We ran DFT (r2SCAN) on Fe6PdInN2 (space group Fm-3m, cubic) and found that its crystal density is 8.33 g cm⁻³, its formation energy with respect to competing phases is 144 meV atom⁻¹, its cohesive energy E_c is 4.45 eV atom⁻¹ and its N(E_F) is 0.97 per eV per atom.

When MgVBrCl3 (space group P2/m) is calculated with r2SCAN linear response, mean field, the Néel temperature in the mean-field approximation (linear response) is 541 K.

When B2 RhZn is calculated with r2SCAN+rVV10, the V/N is 13.2 Å³/atom.

When ZrIBr2 (space group Pmmn) is calculated with r2SCAN+rVV10, the crystal density is 4.65 g cm⁻³, the formation energy with respect to competing phases is 5 meV atom⁻¹ and the cohesive energy E_c is 4.02 eV atom⁻¹.

When Rb2AgFeCl6 (space group Fm-3m, cubic) is calculated with r2SCAN+rVV10, the total magnetic moment per atom is 0.00 μB/atom.

When Zn4GaAsS4 (space group I-4) is calculated with DFT (r2SCAN), the ΔE_f is -0.78 eV atom⁻¹.

When MgBe2O3 (space group Cmc21) is calculated with DFT (r2SCAN), the V/N is 8.2 Å³/atom.

When LaY3S4 (space group I4/mmm, tetragonal) is calculated with DFT (r2SCAN), the bulk modulus B_0 is 95 GPa.

We ran DFT (r2SCAN) on SrAlSbTe4 (space group Pnma) and found that its ΔE_f is -0.80 eV atom⁻¹.

We ran DFT (r2SCAN) on monoclinic sodium yttrium chloride and found that its crystal density is 2.46 g cm⁻³, its formation energy with respect to competing phases is 8 meV atom⁻¹ and its cohesive energy E_c is 3.83 eV atom⁻¹.

We ran G0W0 with spin-orbit coupling on Cs2NaLuI6 (space group Fm-3m) and found that its calculated VBM–CBM gap is 5.52 eV.

We ran r2SCAN+rVV10 on metatelluric acid (H2TeO4) (space group P2_1, monoclinic) and found that its crystal density is 4.96 g cm⁻³, its formation energy with respect to competing phases is 6 meV atom⁻¹ and its cohesive energy E_c is 3.70 eV atom⁻¹.

We ran r2SCANh on SrLaF5 (space group P4/mmm, tetragonal) and found that its V/N is 13.7 Å³/atom.

We ran DFT (r2SCAN) on Tl2GaAlTe4 (space group I-42m, tetragonal) and found that its V/N is 31.9 Å³/atom.

When TaOsSi (space group Pnma) is calculated with DFT-PBE, the total magnetic moment per atom is 0.00 μB/atom.

When BiGaO3 (space group Cm, monoclinic) is calculated with hybrid DFT (HSE06), the calculated VBM–CBM gap is 3.15 eV.